DFT results

InNi<sub>4</sub>Si (space group P-6m2) was studied in SevenNet-l3i5 (machine-learned potential), where its volume equals 12.3 Å³ per atom.